First-principles data

SnPbSi8Ge8C2 (space group No. 1); r2SCAN; shear modulus (VRH average): 57.60 GPa; Young's modulus (Voigt–Reuss–Hill average): 140.9 GPa; Γ-point frequency of the computational cell's topmost phonon branch: 706.1 1/cm; formation energy referenced to the Cm phases of SnSi4Ge4C and PbSi4Ge4C: 0.414 meV atom⁻¹; Hill-averaged Poisson ratio: 0.223; longitudinal wave speed cL in a polycrystal: 5.822 km s⁻¹
Zr5NbFe3Zn3 (space group Cmm2); SevenNet-0 (machine-learned potential); shear modulus (VRH average): 23.80 GPa; Young's modulus (Voigt–Reuss–Hill average): 67.62 GPa; Γ-point frequency of the computational cell's topmost phonon branch: 212.4 1/cm; Hill-averaged Poisson ratio: 0.421; longitudinal wave speed cL in a polycrystal: 4.821 km s⁻¹; vt (polycrystal): 1.783 km s⁻¹
Ra2BiSb3O12 (space group C2); PET-MAD-S 1.6 (machine-learned potential); shear modulus (VRH average): 41.88 GPa; Young's modulus (Voigt–Reuss–Hill average): 107.1 GPa; Γ-point frequency of the computational cell's topmost phonon branch: 639.7 1/cm; formation energy referenced to the P-31m phases of RaBi2O6 and RaSb2O6: -7.621 meV atom⁻¹; Hill-averaged Poisson ratio: 0.279; longitudinal wave speed cL in a polycrystal: 4.510 km s⁻¹
Nb6AgHg3 (space group No. 38); PET-MAD-S 1.6 (machine-learned potential); shear modulus (VRH average): 37.62 GPa; Young's modulus (Voigt–Reuss–Hill average): 102.8 GPa; Γ-point frequency of the computational cell's topmost phonon branch: 213.1 1/cm; formation energy referenced to the I4/mmm phases of Nb3Ag2 and Nb3Hg2: -12.18 meV atom⁻¹; Hill-averaged Poisson ratio: 0.367; longitudinal wave speed cL in a polycrystal: 3.995 km s⁻¹
Zr2Co2Au (space group No. 127); SevenNet-l3i5 (machine-learned potential); shear modulus (VRH average): 39.68 GPa; Young's modulus (Voigt–Reuss–Hill average): 109.2 GPa; elastic constant C11: 189.3 GPa; elastic constant C12: 130.6 GPa; elastic constant C13: 121.7 GPa; elastic constant C33: 191.2 GPa
Cd2Ge2PSb3 (space group No. 5); PET-OMAD-S (machine-learned potential); shear modulus (VRH average): 21.94 GPa; Young's modulus (Voigt–Reuss–Hill average): 57.54 GPa; Γ-point frequency of the computational cell's topmost phonon branch: 332.9 1/cm; Hill-averaged Poisson ratio: 0.311; longitudinal wave speed cL in a polycrystal: 3.784 km s⁻¹; vt (polycrystal): 1.981 km s⁻¹
Li2AlPt3Pd6 (space group C2/m); PET-OMAD-S (machine-learned potential); shear modulus (VRH average): 67.61 GPa; Young's modulus (Voigt–Reuss–Hill average): 179.8 GPa; Γ-point frequency of the computational cell's topmost phonon branch: 373.4 1/cm; formation energy referenced to the P4/mmm phases of LiPtPd2 and AlPtPd2: 0.033 meV atom⁻¹; Hill-averaged Poisson ratio: 0.330; longitudinal wave speed cL in a polycrystal: 4.619 km s⁻¹
VCrFe10Pd4 (space group No. 65); PET-OMat-S (machine-learned potential) (remark: doubtful: it relaxed to a cell whose proportions differ from the given one's by over 8%); shear modulus (VRH average): 27.75 GPa; Young's modulus (Voigt–Reuss–Hill average): 77.95 GPa; Γ-point frequency of the computational cell's topmost phonon branch: 270.9 1/cm; formation energy referenced to the I4/mmm phases of CrFe5Pd2 and VFe5Pd2: 4.624 meV atom⁻¹; Hill-averaged Poisson ratio: 0.405; longitudinal wave speed cL in a polycrystal: 4.425 km s⁻¹
Sc3Cu2Al (space group No. 123); PET-OMat-S (machine-learned potential); shear modulus (VRH average): 40.14 GPa; Young's modulus (Voigt–Reuss–Hill average): 103.6 GPa; elastic constant C11: 114.7 GPa; elastic constant C12: 62.87 GPa; elastic constant C13: 70.86 GPa; elastic constant C33: 104.8 GPa
TiCr2MnO8 (space group No. 8); r2SCAN; shear modulus (VRH average): 78.80 GPa; Young's modulus (Voigt–Reuss–Hill average): 208.9 GPa; highest spin moment of any atom: 2.538 μ_B; formation energy referenced to the Cm phases of Cr3MnO8 and Ti3MnO8: -1.620 meV atom⁻¹; Hill-averaged Poisson ratio: 0.326; longitudinal wave speed cL in a polycrystal: 8.532 km s⁻¹
FePt3Cu2 (space group No. 65); EAM (force field); shear modulus (VRH average): 53.24 GPa; Young's modulus (Voigt–Reuss–Hill average): 146.7 GPa; Hill-averaged Poisson ratio: 0.378; longitudinal wave speed cL in a polycrystal: 4.042 km s⁻¹; vt (polycrystal): 1.792 km s⁻¹; Debye characteristic temperature from elastic data: 257.2 K
CaGa2SnO6 (space group No. 148); LDA; shear modulus (VRH average): 64.26 GPa; Young's modulus (Voigt–Reuss–Hill average): 163.8 GPa; elastic constant C11: 297.0 GPa; elastic constant C12: 105.5 GPa; elastic constant C13: 52.47 GPa; elastic constant C33: 151.5 GPa
InAl2NP2 (space group No. 44); HSE06; shear modulus (VRH average): 54.99 GPa; Young's modulus (Voigt–Reuss–Hill average): 140.4 GPa; Hill-averaged Poisson ratio: 0.277; longitudinal wave speed cL in a polycrystal: 6.922 km s⁻¹; vt (polycrystal): 3.845 km s⁻¹; Debye characteristic temperature from elastic data: 484.6 K
Pd8Te (space group No. 139); PET-MAD-S 1.6 (machine-learned potential); shear modulus (VRH average): 30.33 GPa; Young's modulus (Voigt–Reuss–Hill average): 85.51 GPa; elastic constant C11: 227.0 GPa; elastic constant C12: 107.7 GPa; elastic constant C13: 139.4 GPa; elastic constant C33: 192.4 GPa
V2MoWO10 (space group No. 81); PET-OMat-S (machine-learned potential); shear modulus (VRH average): 20.98 GPa; Young's modulus (Voigt–Reuss–Hill average): 53.08 GPa; Γ-point frequency of the computational cell's topmost phonon branch: 972.5 1/cm; formation energy referenced to the P4/n phases of VMoO5 and VWO5: 0.722 meV atom⁻¹; Hill-averaged Poisson ratio: 0.265; longitudinal wave speed cL in a polycrystal: 3.897 km s⁻¹
Mn2ZrGe2 (space group I4/mmm); PET-OMat-S (machine-learned potential); shear modulus (VRH average): 54.66 GPa; Young's modulus (Voigt–Reuss–Hill average): 144.3 GPa; elastic constant C11: 167.4 GPa; elastic constant C12: 129.5 GPa; elastic constant C13: 98.28 GPa; elastic constant C33: 215.1 GPa